{"compound": "substitutional Au on the W site in freestanding 2H-WSe2 monolayer", "method": "HSE", "thermodynamically stable charge state with the Fermi level at mid-gap [e]": 0.00, "maximum stable defect charge q_max [e]": 1, "q_min (stable charge states) [e]": -1}